{"formula": "LaLuAl4", "sg": "F-43m", "xc": "r²SCAN+rVV10", "density [g/cm³]": 5.65, "energy above competing phases [meV/atom]": 54, "cohesive energy [eV/atom]": 4.46, "states at Fermi level [per eV per atom]": 0.84}
{"formula": "BaYCuSe3", "sg": "Cmcm", "xc": "HSE", "net magnetic moment [μB/atom]": 0.00}
{"formula": "CsSbS2", "sg": "P2_1/c", "xc": "r²SCAN", "calculated Kane energy of the transition across the least direct gap [eV]": 0.28}
{"formula": "ZrNbO4", "sg": "C2/m", "xc": "r²SCANh", "formation energy [eV/atom]": -3.18}
{"formula": "GaTaN2", "sg": "P63/mmc", "xc": "r²SCAN", "volume [Å³/atom]": 10.0}
{"formula": "Pr3As2S", "sg": "Immm", "xc": "r²SCAN", "resistivity at 300 K of a square wire 8 nm wide in r2SCAN, with any correction for spin-orbit coupling [μΩ cm]": 39.3, "Drude lifetime of the electrons at 300 K [fs]": 13.8, "phonon-limited resistivity at 77 K by Ziman's formula in r2SCAN, with any correction for spin-orbit coupling [μΩ cm]": 3.32, "plasma energy in r2SCAN [eV]": 4.08, "rise of the phonon-limited resistivity with temperature at 300 K in r2SCAN, with any correction for spin-orbit coupling [% per K]": 0.361, "ratio of the highest to the lowest resistivity by direction in r2SCAN, with any correction for spin-orbit coupling": 1.06}
{"formula": "BiRhTe", "sg": "P2_13", "case": "start: r²SCAN", "xc": "G0W0@r²SCAN", "least direct gap by G0W0 from r2SCAN [eV]": 0.87, "excess of the least direct gap over the band gap by G0W0 from r2SCAN [eV]": 0.25}
{"formula": "AlVO3(10-14)", "sg": "R-3", "xc": "r²SCAN", "surface energy [J/m2]": 1.73}
{"formula": "BaCu2GeS4", "sg": "P3121", "xc": "strained cells' stresses (r²SCAN)", "longitudinal modulus, as AMSET was given it [GPa]": 110}
{"formula": "CuNi2TeO6", "sg": "P1", "xc": "Boltzmann equation in the hybrid HSE06", "share of the lattice thermal conductivity that is tunnelling between modes at 300 K by the Boltzmann equation in HSE06 [%]": 3.35, "mean width of the phonons, as a share of their frequency, at 300 K by the Boltzmann equation in HSE06 [%]": 1.88}
{"formula": "Zr4Pt2N", "sg": "Fd-3m", "xc": "r²SCAN", "density [g/cm³]": 10.43, "energy above competing phases [meV/atom]": 1, "cohesive energy [eV/atom]": 6.87, "states at Fermi level [per eV per atom]": 0.20}
{"formula": "ReIr", "sg": "P-6m2", "xc": "r²SCAN", "shear modulus [GPa]": 222, "Young's modulus [GPa]": 562}
{"formula": "FeSbO4", "sg": "I41md", "case": "temperature: 300", "xc": "Boltzmann equation in r²SCAN+U", "mean width of the phonons, as a share of their frequency, at 300 K by the Boltzmann equation in r2SCAN+U [%]": 1.11, "share of the lattice thermal conductivity that is tunnelling between modes at 300 K by the Boltzmann equation in r2SCAN+U [%]": 2.30}
{"formula": "Zn3BeSe4", "sg": "I-42m", "case": "temperature: 300, grain: 20", "xc": "r²SCAN", "lattice thermal conductivity in its best direction at 300 K by the Boltzmann equation in r2SCAN [W/(m K)]": 15.41, "mean lattice thermal conductivity with one isotope of each element at 300 K by the Boltzmann equation in r2SCAN [W/(m K)]": 16.16, "share of the heat-carrying phonons' scattering that is by four-phonon collisions at 300 K by the Boltzmann equation in r2SCAN [%]": 13.2, "free path beyond which half of the heat is carried at 300 K by the Boltzmann equation in r2SCAN [nm]": 158.0, "lattice thermal conductivity along a at 300 K by the Boltzmann equation in r2SCAN [W/(m K)]": 15.41, "lattice thermal conductivity along b at 300 K by the Boltzmann equation in r2SCAN [W/(m K)]": 15.41}
{"formula": "Pd6Se", "sg": "Pnma", "xc": "r²SCAN+rVV10", "width of the hyperbolic range of photon energy [eV]": 0.00, "chroma C*": 1, "lightness L*": 80, "redness a*": 0.00, "yellowness b*": 1, "least plasma energy over polarisations [eV]": 1.92}
{"formula": "Mn2GaGe(10-2)", "sg": "P2_1", "xc": "r²SCAN", "surface energy [J/m2]": 1.07}